DFT results

RPBE ΔSCF on r2SCAN+rVV10 geometries predicts that a surface Ta atom (bonded to 5 N, and to Si of the adsorbate; 0.6 Å below the adsorbate-free surface's top heavy atom) beside reacted SiMe3(NHSiMe3) (split into C3H10NSi (on Ta) and C3H9Si (on Ta)) on distorted cubic TaN(100) without adsorbates (coverage 0.65 per nm²) (remark: its lab check passed, but had no case like this; the thin slab distorts; the surface is metastable, as it has a lower form; the slab is probably too thin, so it may be 0.4 eV off; other products may be lower) has a Ta 4f7/2 core-level shift with respect to the substrate line of -0.40 eV.